First-principles data

With r²SCAN, we obtain for Pd8Te (I4/mmm) a bulk modulus B of 170 GPa.